Computed values

According to r²SCAN, B at the Σ5 (210)[001] symmetric tilt grain boundary in bcc W (1.11 solute atoms/nm²) (remark: this method missed its lab check) has an impurity segregation energy at its preferred segregation site, relative to its preferred site in bulk tungsten (negative if bound) of -4.20 eV.